DFT results

When a two-dimensional crystal of CoPtSe4 (P2/m) (1L) is calculated with rVV10, the electronic DOS in a window of about ±0.2 eV centered on the Fermi energy is 0.921 states/eV per atom.
When a Fe dopant on a Mn site in MnAl (Pm-3m) (1 of 16 replaced) is calculated with PBEsol, the electronic DOS in a window of about ±0.4 eV centered on the Fermi energy is 0.931 states/eV per atom, the spin polarization near the Fermi level is -71.91 %, the M_tot per cell is 28.43 Bohr magnetons and the maximum atom-resolved spin moment is 2.170 Bohr magnetons.
When a neutral Ni monovacancy (next to 3 Ge and 3 Ni) in Sr2Ni4GeSi (P-3m1) (32-site supercell) is calculated with PBEsol, the electronic DOS in a window of about ±0.4 eV centered on the Fermi energy is 0.601 states/eV per atom.
When an Au dopant on a Ni site in awaruite (Ni3Fe) (1 of 24 replaced) is calculated with SevenNet-0 (machine-learned potential), the substitution energy is 0.74 eV.
We ran r2SCAN on a neutral Sn monovacancy in CsSnSb (C2/m) (relative to the pure elements, supercell of 36 atoms) and found that its formation energy E_f is 0.83 eV.
When a neutral Ga monovacancy in Zr4GaSb (P4/mcc) (relative to the pure elements, supercell of 24 atoms) is calculated with HSE06 (remark: doubtful: it includes the strain energy of another functional's geometry), the formation energy E_f is 3.22 eV.
When Cd4MgS3Se2 (Cm) is calculated with PBEsol, the mh* (harmonic average over directions) is 0.313 mₑ.
We ran PBEsol on a (100) film of TiNb2Ga2 (about 14 Å thick (on the ordered crystal's own axes), with Al for the outermost Ga) and found that its work function φ is 4.04 eV.
We ran r2SCAN on Sb substituting for W in Ba3W2O9 (R-3c) (1 in 4) and found that its M_tot per cell is 1 Bohr magnetons and its maximum atom-resolved spin moment is 0.151 Bohr magnetons.
We ran HSE06 on a Pb dopant on a vanadium site (site 1 of 2) in V2CrGaO6 (R3) (1 of 8 replaced) (remark: doubtful) and found that its computed largest Eg near the Fermi energy is 1.339 eV.
When CaZn2GaSi (I-4m2) is calculated with LDA, the electronic DOS in a window of about ±0.2 eV centered on the Fermi energy is 0.237 states/eV per atom.
We ran PET-OMAD-S (machine-learned potential) on Mg5AgSn4 (P4/mmm) and found that its lowest optical phonon frequency at Γ (imaginary shown as negative) is 19.30 1/cm.
When a neutral O interstitial in YbAl2 (Fd-3m) (in the ytterbium-rich limit, using a cell of 24 atoms) is calculated with r2SCAN (remark: doubtful), the formation energy E_f is -3.82 eV.
When an Ir dopant on a W site in WAlO4 (C2/m) (1 of 6 replaced) is calculated with r²SCAN+D3(BJ)-ATM (remark: doubtful: it includes the strain energy of another functional's geometry), the substitution energy is 4.55 eV.
We ran r2SCAN on Si substituting for As (site 2 of 3) in Ca2Pt3CuAs4 (C222) (1 in 12) and found that its substitution energy is -0.46 eV.
When a neutral Se monovacancy (site 1 of 2) in Pd3Se4 (R-3m) (28-site supercell) is calculated with r²SCAN+rVV10, the electronic DOS in a window of about ±0.4 eV centered on the Fermi energy is 0.468 states/eV per atom.